First-principles data

| Compound | Symmetry | Case | Functional | Remark | Effective mass of electrons [mₑ] | measured |
|---|---|---|---|---|---|---|
| SiO2 | P6322, no. 182 | -1.6% [11-20] uniaxial strain | GGA-PBEsol | - | 0.56 | SiO2 (amorphous): electron mass = 0.5 m_e (film, tunnelling effective mass, thermally grown thin oxide, Fowler-Nordheim tunnelling) |
| In2ZrCl6 | R-3, no. 148 | at the lattice parameters of In2ZrBr6 | HLE17 | doubtful | 3.70 | - |
| C4H7I2NS2 | Cc | - | HISS | doubtful | 9.24 | - |
| CsRbHgTe | P4222, no. 93 | - | TM | doubtful | 0.35 | - |
| SnC | P63mc, no. 186 | +1.6% [11-20] uniaxial strain | GGA-PBEsol | - | 0.09 | - |
| ordered K0.25Li0.75HSe | P2, no. 3 | - | LDA | - | 0.35 | - |
| GeBi2Te4 | R-3m | - | HSE | - | 0.12 | - |
| AlGaS2Te | P43, no. 78 | - | LDA | doubtful | 0.50 | - |
| LiNbO3-type ZnSnO3 | R3c | - | GLLB-SC | - | 0.24 | - |
| BaSrNH | P63mc, no. 186 | - | r²SCAN | - | 3.15 | - |
| ordered Ba1.5Sr0.5PdO3 | C2, no. 5 | - | mBEEF | - | 0.53 | - |
| CsKInBi | R3m, no. 160 | P = 1.5 GPa | r²SCAN | - | 0.39 | - |
| ordered MgSb0.5As1.5 | Cmc21, no. 36 | - | WC | doubtful | 0.38 | - |
| RbNaMnH6 | F-43m, no. 216 | - | TASK | - | 0.83 | - |
| Li2ZnGeS4 | Aem2, no. 39 | - | BEEF-vdW | doubtful | 0.83 | - |
| ordered K2Na0.5Li0.5BP2 | Cm, no. 8 | P = 3 GPa | PBEsol+D3 | - | 0.88 | - |